{"formula": "ordered Hf0.5Zr0.5O2", "sg": "Pc", "case": "C–Y defect pair (CO–YZr), polar orthorhombic phase, Hf and Zr in alternate (001) planes, charge -1, on the O site with 2 Hf at 2.13 to 2.25 Å and 2 Zr at 2.13 to 2.26 Å, atom: Y with 7 O at 2.21 to 2.92 Å and 1 C at 2.45 Å, part of the defect", "xc": "PBEsol ΔSCF on r²SCAN geometries", "remark": "such values missed their lab check, which had only other elements", "core-level Y 3d binding-energy shift (relative to Y on Hf's site at charge -1) [eV]": 0.10}
{"formula": "alpha-Al2O3", "sg": "R-3c", "case": "F–Y defect pair (FO–YAl), charge +1, atom: Y with 8 O at 2.03 to 3.06 Å and 1 F at 2.39 Å, part of the defect", "xc": "r²SCAN ΔSCF", "remark": "such values missed their lab check, which had only other elements", "core-level Y 3d binding-energy shift (relative to Y on Al's site at charge 0) [eV]": 0.72, "initial-state part of the Y 3d shift (relative to Y on Al's site at charge 0) [eV]": 0.73, "final-state (screening) part of the Y 3d shift (relative to Y on Al's site at charge 0) [eV]": -0.01}
{"formula": "hexagonal La2O3", "sg": "P-3m1", "case": "Hf on La's site next to Y on La's site, charge +1, on the O site with 4 La at 2.37 to 2.45 Å, atom: Y with 7 O at 2.24 to 2.60 Å, part of the defect", "xc": "PBEsol ΔSCF on r²SCAN geometries", "remark": "such values missed their lab check, which had only other elements", "core-level Y 3d binding-energy shift (relative to Y on La's site at charge 0) [eV]": -0.07}